Computed values

Compound & Case & Functional & Remark & Binding energy offset of the aluminum 2p3/2 photoemission peak from the substrate's own peak [eV] & Al 2p3/2 initial-state shift vs. the substrate line [eV] & Al 2p3/2 XPS shift due to final-state effects, measured from the substrate's own peak [eV] \\
\hline
bare α-Al2O3(0001) & surface Al atom (bonded to 3 O, and to Cl of the adsorbate; 0.4 Å above the adsorbate-free surface's top heavy atom; one of 3 alike) beside the adsorbed product of the step MoCl5 → MoCl4* + Cl*, coverage 0.73 per nm² & r2SCAN ΔSCF on r2SCAN+rVV10 geometries & its lab check passed, but had no case like this; the product may have lower forms & 0.30 & 0.13 & 0.17 \\